Relaxed structures from a DFT study of Au on In's site in In2O3 (Ia-3)

They can include metastable forms and reference structures, such as a clean host or a free molecule. Learned potentials proposed many of the starting structures, and made any amorphous part.

A periodic cell (AuIn63O96), relaxed in HSE06:
160
Lattice="0 -10.157 -10.157 0 -10.157 10.157 -10.157 0 10.157" pbc="T T T"
In -0.016 -10.158 -10.136
In -2.2 -10.149 -7.611
In -0.009 -7.604 -7.267
O -0.972 -11.574 -6.419
O -1.417 -8.803 -6.048
In -2.529 -12.361 -5.077
In -5.055 -10.152 -5.075
In 0 -10.157 -5.079
O -1.408 -13.909 -4.13
O -3.616 -8.811 -4.108
O -4.09 -11.587 -3.742
O -1.334 -11.137 -3.652
O -0.949 -6.469 -3.736
In -2.199 -15.239 -2.554
In -2.872 -10.159 -2.537
In -2.187 -5.069 -2.531
In -5.091 -12.681 -2.206
O -3.744 -14.267 -1.441
O -0.969 -13.831 -1.373
O -6.442 -11.109 -1.423
O -1.331 -9.17 -1.428
O -4.088 -8.737 -1.334
O -0.966 -3.634 -1.337
O -1.426 -16.586 -0.972
O -3.68 -11.503 -0.985
O -1.416 -6.418 -0.965
In 0 -15.236 -0.001
In -2.546 -13.053 -0.034
In -7.634 -12.342 -0.013
In -5.078 -10.157 -0.001
In -2.523 -7.972 0.012
In -5.072 -5.085 0.008
In 0 -5.079 -0.001
In -2.541 -2.884 0.009
O -1.398 -11.507 0.838
O -3.673 -16.583 0.961
O -6.476 -8.811 0.983
O -3.651 -6.436 0.98
O -1.429 -1.349 0.985
O -0.996 -18.883 1.35
O -4.12 -13.81 1.331
O -6.069 -11.577 1.332
O -4.1 -3.667 1.349
O -1.365 -14.302 1.369
O -8.825 -11.144 1.427
O -3.715 -9.205 1.421
O -0.966 -8.769 1.372
O -6.413 -6.047 1.44
O -1.343 -4.123 1.435
In -0.016 -12.732 2.142
In -5.066 -7.633 2.205
In -0.005 -2.548 2.204
In -2.898 -15.233 2.525
In -2.205 -10.258 2.498
In -7.285 -10.155 2.536
In -2.877 -5.102 2.547
In -5.111 -12.699 2.871
In -5.069 -2.548 2.885
O -1.246 -11.85 3.515
O -3.827 -11.107 3.646
O -4.113 -16.673 3.73
O -1.352 -16.18 3.662
O -6.443 -14.272 3.655
O -9.208 -13.845 3.734
O -8.823 -9.177 3.65
O -6.067 -8.727 3.741
O -4.094 -6.52 3.747
O -1.345 -6.137 3.657
O -6.415 -4.101 3.66
O -3.736 -0.973 3.656
O -3.702 -13.915 4.094
O -6.54 -11.503 4.106
O -8.748 -6.405 4.129
O -3.646 -3.748 4.106
O -1.345 -8.95 4.153
In -2.577 -12.378 5.026
In -2.529 -17.415 5.079
In -5.078 -15.236 5.078
In -0.009 -15.196 5.074
In -7.628 -13.056 5.076
In -5.102 -10.162 5.074
Au 0 -10.157 5.078
In -7.628 -7.954 5.076
In -2.524 -7.308 5.095
In -5.078 -5.079 5.078
In -7.633 -2.849 5.061
O -8.74 -11.511 6.047
O -3.662 -8.814 6.036
O -6.511 -6.41 6.05
O -6.455 -16.556 6.062
O -1.433 -13.861 6.073
O -1.298 -11.064 6.346
O -6.044 -13.798 6.426
O -4.066 -11.573 6.428
O -9.184 -8.74 6.418
O -0.983 -6.514 6.421
O -6.063 -3.638 6.409
O -6.329 -19.364 6.51
O -3.713 -16.2 6.501
O -8.805 -14.291 6.494
O -6.421 -9.184 6.499
O -3.742 -6.056 6.496
O -8.812 -4.02 6.499
In -5.045 -17.772 7.285
In -10.147 -12.71 7.266
In -0.016 -12.657 7.266
In -5.087 -7.61 7.271
In -7.259 -15.238 7.63
In -7.957 -10.165 7.61
In -2.874 -10.137 7.593
In -7.28 -5.055 7.609
In -10.141 -17.739 8.014
In -5.063 -12.695 7.964
In -10.152 -7.609 7.952
O -3.728 -14.265 8.746
O -6.408 -11.125 8.735
O -1.344 -9.203 8.721
O -8.814 -6.034 8.721
O -6.037 -16.661 8.825
O -8.791 -16.169 8.787
O -9.16 -11.588 8.806
O -4.112 -8.733 8.804
O -6.057 -6.49 8.806
O -9.191 -1.388 8.783
O -6.483 -13.888 9.194
O -3.638 -11.492 9.177
O -8.728 -8.808 9.171
O -6.506 -3.722 9.176
O -8.759 -18.964 9.317
In -10.141 -10.156 10.134
In -7.616 -7.273 10.146
In -5.085 -5.072 10.148
In -7.61 -17.418 10.19
In -7.606 -12.349 10.16
In -5.078 -10.157 10.156
In -2.551 -7.965 10.153
O -8.731 -13.886 11.127
O -6.519 -8.822 11.136
O -8.741 -3.739 11.12
O -9.188 -16.64 11.529
O -6.045 -11.581 11.509
O -9.191 -6.523 11.493
O -8.812 -11.111 11.592
O -3.749 -9.19 11.578
O -6.429 -6.049 11.567
In -5.094 -7.619 12.349
In -7.958 -15.232 12.71
In -7.282 -10.178 12.72
In -7.97 -5.089 12.686
In -10.14 -7.657 13.047
O -9.173 -13.8 13.891
O -6.091 -8.741 13.884
O -8.858 -9.25 13.966
O -8.724 -6.453 14.24
O -6.495 -11.5 14.276
In -10.148 -5.118 15.238
In -7.58 -7.936 15.287
O -8.812 -11.365 16.16
O -8.911 -8.464 16.797
In -7.952 -10.056 17.815
